Calculated properties

Formula  Space group  Case  Method  Result
V2GeC MAX phase  -  -  PBEsol  electronic density of states near the Fermi level (within about 0.2 eV) 0.658 states/eV per atom
Zn2MnBa2As2O2  #139  +1% biaxial strain in the (001) plane  HSE06  electronic density of states near the Fermi level (within about 0.2 eV) 0.032 states/eV per atom; spin polarisation of the electronic states near the Fermi level 53.76 %; maximum spin magnetic moment on a single atom 4.336 μB; E(ε) − E(0) 2.052 meV per atom; average in-plane stress (tensile positive) 1.650 GPa
ordered In0.5Al1.5NAs  #156  -  vdW-DF2  electronic density of states near the Fermi level (within about 0.2 eV) 0.086 states/eV per atom
Nb3Ge5As  #5  -  r2SCAN+SOC  electronic density of states near the Fermi level (within about 0.2 eV) 0.318 states/eV per atom
Sn2Ni2ScLa  #164  at 3 GPa  HISS  electronic density of states near the Fermi level (within about 0.2 eV) 0.284 states/eV per atom
Co3Hf  #221  on the lattice of HfIr3  r2SCAN+SOC  electronic density of states near the Fermi level (within about 0.2 eV) 0.721 states/eV per atom; maximum spin magnetic moment on a single atom 1.331 μB; maximum absolute site-resolved orbital moment m_orb 0.069 μB
TiSnSe2Te2  #156  -  r2SCAN+SOC  electronic density of states near the Fermi level (within about 0.2 eV) 0.270 states/eV per atom
CrMoW2  #225  -  AM05  electronic density of states near the Fermi level (within about 0.2 eV) 0.497 states/eV per atom; average Fermi velocity 4.093 10⁵ m/s